DFT results

At the LAK on r²SCAN geometries level, a Ga atom (bonded to 4 O; 3.42 Å from the defect) at interstitial H (charge +1; as a hydroxyl; nearest metals Zn at 2.6 Å, In at 2.6 Å, In at 2.7 Å, Ga at 3.4 Å and Ga at 3.4 Å) in amorphous InGaZnO4 quenched at 270 K/ps (remark: such values missed their lab check; a learned potential made the glass) shows a ⁷¹Ga C_Q of -19.7 MHz.